Calculated properties

rev-vdW-DF2 gives monoclinic AlB3N4 in Pm (uniaxial strain ε = -1% along [100]) (remark: doubtful) a hole mass (harmonic mean over directions) of 0.972 m_e.

GGA-PBEsol predicts that tetragonal Cu8O3S in P-42m (uniaxial strain ε = -2% along [110]) has a hole mass (harmonic mean over directions) of 0.325 m_e, an energy relative to the unstrained cell of -0.029 meV/atom and a uniaxial stress, positive in tension of 0.045 GPa.

PBE+D3(BJ) gives cubic GaB3P4 in P-43m (remark: doubtful: the gap is so narrow that the bands may be inverted) a hole mass (harmonic mean over directions) of 0.240 m_e.

r²SCAN predicts that monoclinic yttrium scandium gallium nitride (YSc4GaN6) in Cm (constrained to the YSc4InN6 lattice) has a hole mass (harmonic mean over directions) of 0.992 m_e.

LDA predicts that rhombohedral lanthanum lutetium scandium oxide (LaLuSc2O6) in R32 has a hole mass (harmonic mean over directions) of 0.795 m_e.

GLLB-SC gives orthorhombic lithium disilicate in Ccc2 (+3% (001) biaxial strain) (remark: doubtful) a hole mass (harmonic mean over directions) of 5.881 m_e.

r²SCAN gives tetragonal strontium oxide in P4/nmm a hole mass (harmonic mean over directions) of 1.492 m_e.

GGA-PBE gives tetragonal cesium rubidium lead chloride (CsRbPb2Cl6) in P4/mmm a hole mass (harmonic mean over directions) of 0.176 m_e.

revPBE+D3(BJ) predicts that rhombohedral gallium aluminum phosphide (GaAlP2) in R3m (under 6 GPa pressure) has a hole mass (harmonic mean over directions) of 0.291 m_e.

GGA-PBEsol predicts that monoclinic ZrSi5N8 in Pm has a hole mass (harmonic mean over directions) of 1.209 m_e.

RPBE predicts that trigonal copper indium aluminum oxide (Cu2InAlO4) in P-3m1 (-1.6% (0001) biaxial strain) (remark: doubtful) has a hole mass (harmonic mean over directions) of 3.528 m_e.

LDA predicts that rhombohedral Hf3SSe5 in R3 (+1% (0001) biaxial strain) has a hole mass (harmonic mean over directions) of 0.551 m_e.

LDA predicts that 2H delafossite CuYO2 (remark: doubtful) has a hole mass (harmonic mean over directions) of 1.995 m_e.

GGA-PBEsol predicts that rhombohedral Ge3Si3N8 in R-3m has a hole mass (harmonic mean over directions) of 0.643 m_e, a shear modulus (Hill average) of 209.3 GPa, a Young's modulus (Hill average) of 499.7 GPa, an elastic constant C11 of 592.7 GPa and an elastic constant C12 of 136.0 GPa.

LDA predicts that tetragonal barium calcium hafnium oxide (BaCaHf2O6) in P4/mmm (under 5 GPa pressure) (remark: doubtful) has a hole mass (harmonic mean over directions) of 1.166 m_e.

GLLB-SC predicts that CdZnSi2O6 in R3 (+4.5% biaxial strain in the (0001) plane) (remark: doubtful) has a hole mass (harmonic mean over directions) of 2.538 m_e.

TASK predicts that cubic boron antimonide in F-43m has a hole mass (harmonic mean over directions) of 0.168 m_e.

GGA-PBEsol gives trigonal cesium bismuth molybdate in P-3m1 (constrained to the CsInMo2O8 lattice) (remark: doubtful) a hole mass (harmonic mean over directions) of 1.669 m_e.

GGA-PBEsol predicts that a sheet of tin monoxide (remark: doubtful) has a hole mass (harmonic mean over directions) of 1.220 m_e.

WC gives hexagonal indium gallium aluminum oxide (In2GaAlO6) in P-6m2 a hole mass (harmonic mean over directions) of 1.890 m_e.

LAK gives monoclinic Ge2SiN4 in Cc (-4.5% (010) biaxial strain) (remark: doubtful) a hole mass (harmonic mean over directions) of 1.196 m_e.

GGA-PBEsol predicts that orthorhombic Sb2WO6 in Aea2 (under biaxial strain of +4.5% in the (010) plane, other dimensions fixed) (remark: doubtful) has a hole mass (harmonic mean over directions) of 3.567 m_e.

GGA-PBE gives CdInAlO4 in Imma (+2.4% biaxial strain in the (001) plane) a hole mass (harmonic mean over directions) of 1.356 m_e, an energy relative to the unstrained cell of 6.407 meV/atom and a mean in-plane stress, positive in tension of 3.484 GPa.

LDA predicts that rhombohedral NbTaLiNaO6 in R3 has a hole mass (harmonic mean over directions) of 2.400 m_e.

WC predicts that trigonal Zn2PbS2Se in P3m1 has a hole mass (harmonic mean over directions) of 1.812 m_e.

revPBE+D3(BJ) predicts that monoclinic silver copper aluminum oxide (AgCu2Al3O6) in C2/m (under biaxial strain of -1.5% in the (001) plane, other dimensions fixed) has a hole mass (harmonic mean over directions) of 1.391 m_e.

GGA-PBEsol predicts that Ge3N4 in P31c (-2% biaxial strain in the (10-10) plane) (remark: doubtful) has a hole mass (harmonic mean over directions) of 1.303 m_e.

r²SCAN predicts that monoclinic GaB4As5 in Cm has a hole mass (harmonic mean over directions) of 0.233 m_e.

mBJ predicts that PbSrPt2O6 in P-6m2 (remark: doubtful) has a hole mass (harmonic mean over directions) of 2.484 m_e.

GGA-PBE predicts that trigonal CdZn2Sn3S3Se3 in P31m (remark: doubtful) has a hole mass (harmonic mean over directions) of 0.411 m_e.

GGA-PBEsol predicts that cubic Si3C5 in P-43m has a hole mass (harmonic mean over directions) of 0.474 m_e.

PBE+D3(BJ) gives GaAlN2 in P3m1 (+2% biaxial strain in the (0001) plane, other dimensions held) a hole mass (harmonic mean over directions) of 0.914 m_e.